First-principles data

| formula | space group | functional | maximum ρλ over the transport axes [×10⁻¹⁶ Ω m²] |
|---|---|---|---|
| tetragonal Al$_2$ZnY$_2$ | P4/mbm, #127 | DFT-r2SCAN | 35.2 |